Simulation summary

compound  symmetry  theory  result
ordered Cs0.5Na0.5TlI2  P2/m  r²SCAN+rVV10  distance between the nearest sodium and iodine atoms 3.38 Å; distance between the nearest thallium and iodine atoms 3.41 Å; distance between the nearest cesium and iodine atoms 3.64 Å
sodium manganese gallium sulfide (Na2MnGaS4)  I-4  r2SCAN meta-GGA  distance between the nearest gallium and sulfur atoms 2.28 Å; distance between the nearest manganese and sulfur atoms 2.29 Å; distance between the nearest sodium and sulfur atoms 2.74 Å
silver mercury iodide (Ag2Hg2I3)  C2/m  r²SCAN+rVV10  distance between the nearest silver and iodine atoms 2.81 Å; nearest-neighbour spacing d(Hg–Hg) 2.82 Å
Ca-Rh-Pd compound Ca6RhPd5  Cmmm  r2SCAN meta-GGA  distance between the nearest calcium and rhodium atoms 2.99 Å; distance between the nearest calcium and palladium atoms 3.00 Å
cesium tantalum arsenide (Cs7TaAs4)  Pmn2_1  r²SCAN+rVV10  distance between the nearest tantalum and arsenic atoms 2.48 Å; distance between the nearest cesium and arsenic atoms 3.42 Å; nearest-neighbour spacing d(Cs–Cs) 3.61 Å
Ba6PdCu  P-31c  r2SCAN meta-GGA  distance between the nearest barium and palladium atoms 3.19 Å; distance between the nearest barium and copper atoms 3.27 Å
Ca8Sb5S  I-4  r²SCAN+rVV10  distance between the nearest calcium and sulfur atoms 2.95 Å; distance between the nearest calcium and antimony atoms 3.10 Å
Na2MgPO4F  Pbcn  r2SCAN meta-GGA  distance between the nearest phosphorus and oxygen atoms 1.53 Å; distance between the nearest magnesium and fluorine atoms 1.98 Å; distance between the nearest sodium and oxygen atoms 2.27 Å; distance between the nearest sodium and fluorine atoms 2.34 Å
Fr2LiMnH6  P-3m1  r2SCAN meta-GGA  distance between the nearest manganese and hydrogen atoms 1.67 Å; distance between the nearest lithium and hydrogen atoms 1.99 Å; distance between the nearest francium and hydrogen atoms 3.22 Å
ordered LiGe0.5Si0.5VO5  Pm  r2SCAN meta-GGA  distance between the nearest vanadium and oxygen atoms 1.60 Å; distance between the nearest silicon and oxygen atoms 1.62 Å; distance between the nearest germanium and oxygen atoms 1.74 Å; distance between the nearest lithium and oxygen atoms 1.98 Å
C12H22O4Pb  P-1  r²SCAN+rVV10  distance between the nearest hydrogen and carbon atoms 1.09 Å; distance between the nearest carbon and oxygen atoms 1.26 Å; distance between the nearest lead and oxygen atoms 2.41 Å
Sr-Ni-Zn compound Sr3NiZn3  C2/m  r2SCAN meta-GGA  distance between the nearest nickel and zinc atoms 2.46 Å; nearest-neighbour spacing d(Zn–Zn) 2.70 Å; distance between the nearest strontium and zinc atoms 3.13 Å
Y3AgAl3Sn2  P-62m  r2SCAN meta-GGA  distance between the nearest silver and aluminum atoms 2.75 Å; distance between the nearest aluminum and tin atoms 2.90 Å; distance between the nearest yttrium and silver atoms 2.93 Å
PbAs2F12  P-4m2  r²SCAN+rVV10  distance between the nearest arsenic and fluorine atoms 1.69 Å; distance between the nearest lead and fluorine atoms 2.69 Å
holmium nickel arsenide (HoNi4As2)  P4_2/mnm  r2SCAN meta-GGA  distance between the nearest nickel and arsenic atoms 2.37 Å; distance between the nearest holmium and arsenic atoms 2.86 Å
Sr-Ag-Sn compound Sr3Ag3Sn  C2/m  r2SCAN meta-GGA  nearest-neighbour spacing d(Ag–Ag) 2.76 Å; distance between the nearest silver and tin atoms 2.76 Å; distance between the nearest strontium and silver atoms 3.36 Å
BaCaPd2Ga2  P-3m1  r2SCAN meta-GGA  distance between the nearest palladium and gallium atoms 2.57 Å; distance between the nearest calcium and palladium atoms 3.09 Å; distance between the nearest barium and gallium atoms 3.54 Å
Cu-Au-Zn compound CuAu6Zn2  P4_2/mnm  r2SCAN meta-GGA  distance between the nearest copper and gold atoms 2.64 Å; distance between the nearest gold and zinc atoms 2.72 Å
CuTbCaSe2S  Cmcm  r2SCAN meta-GGA  distance between the nearest copper and sulfur atoms 2.38 Å; distance between the nearest copper and selenium atoms 2.45 Å; distance between the nearest terbium and sulfur atoms 2.79 Å; distance between the nearest calcium and sulfur atoms 2.89 Å
C15 LaOs2  Fd-3m  r2SCAN meta-GGA  nearest-neighbour spacing d(Os–Os) 2.73 Å; distance between the nearest lanthanum and osmium atoms 3.20 Å
Ni-Rh-Pt compound NiRh4Pt5  Pmmm  r2SCAN meta-GGA  nearest-neighbour spacing d(Pt–Pt) 2.62 Å; distance between the nearest nickel and rhodium atoms 2.67 Å; distance between the nearest rhodium and platinum atoms 2.72 Å
V3Pd  Cmmm  r2SCAN meta-GGA  nearest-neighbour spacing d(V–V) 2.53 Å; distance between the nearest vanadium and palladium atoms 2.64 Å
Cr3AlCa6Si6O24  C2/c  r²SCAN+U  distance between the nearest silicon and oxygen atoms 1.64 Å; distance between the nearest aluminum and oxygen atoms 1.93 Å; distance between the nearest chromium and oxygen atoms 1.99 Å; distance between the nearest calcium and oxygen atoms 2.34 Å
WSF4  Pca21  r²SCAN+U+rVV10  distance between the nearest tungsten and fluorine atoms 1.84 Å; distance between the nearest tungsten and sulfur atoms 2.09 Å
Pd6GaBi  P4/mmm  r2SCAN meta-GGA  distance between the nearest palladium and gallium atoms 2.73 Å; nearest-neighbour spacing d(Pd–Pd) 2.73 Å; distance between the nearest palladium and bismuth atoms 2.84 Å
Sn2AuGeTe4  P2/m  r²SCAN+rVV10  distance between the nearest gold and tellurium atoms 2.93 Å; distance between the nearest germanium and tellurium atoms 2.95 Å; distance between the nearest tin and tellurium atoms 3.08 Å
lithium chromium nitride (LiCrN2)  Pna2_1  r2SCAN meta-GGA  distance between the nearest chromium and nitrogen atoms 1.76 Å; distance between the nearest lithium and nitrogen atoms 2.08 Å
Ba2PuO10As2  C2/m  r2SCAN meta-GGA  distance between the nearest arsenic and oxygen atoms 1.66 Å; distance between the nearest plutonium and oxygen atoms 1.75 Å; distance between the nearest barium and oxygen atoms 2.63 Å
C10H16BrCuN4Se2  C2/c  r²SCAN+rVV10  distance between the nearest hydrogen and carbon atoms 1.08 Å; distance between the nearest nitrogen and carbon atoms 1.35 Å; distance between the nearest carbon and selenium atoms 1.87 Å; distance between the nearest copper and selenium atoms 2.31 Å; distance between the nearest copper and bromine atoms 2.40 Å
C3H3N5O4  P2_1/c  r²SCAN+rVV10  distance between the nearest carbon and hydrogen atoms 1.08 Å; distance between the nearest oxygen and nitrogen atoms 1.22 Å; distance between the nearest carbon and nitrogen atoms 1.32 Å; nearest-neighbour spacing d(N–N) 1.34 Å
Zr-Tl compound ZrTl  P4/mmm  r2SCAN meta-GGA  distance between the nearest zirconium and thallium atoms 3.15 Å
Pu4Cl5F4  I4/m  r²SCAN+U  distance between the nearest plutonium and fluorine atoms 2.45 Å; distance between the nearest plutonium and chlorine atoms 2.95 Å